Compound & System & Functional & Remark & Mean length of the stretching bonds [Å] & Cartesian force constant between the bond's two atoms (along the bond) [eV/Å²] \\
\hline
otherwise H-covered Si(110) & band of the Si-H stretch of SiH bonded to three Si (3 modes per cell) at the reacting site after the step AsH3(g) → AsH2* + H* (at two bonded surface atoms (bare Si and bare Si)), 1.3 nm² cell & r²SCAN+rVV10 & the product may have lower forms & 1.493 & 15.9 \\
hydroxylated (101) face of α-cristobalite SiO2 with 4.9 OH nm⁻² present as single silanols & band of the symmetric Ru-C stretch of CH bonded to two C and Ru (one mode per cell) at the reacting site after the step O-H* + RuCp2 → O-Ru(C5H5)* + CpH, computational cell 1.6 nm² in area & r²SCAN+rVV10 & the product may have lower forms & 2.116 & 8.6 \\